DFT results

Within PBEsol, NbVAu8 (space group Cmmm) is found to have a net magnetization of 0.00 μB per atom.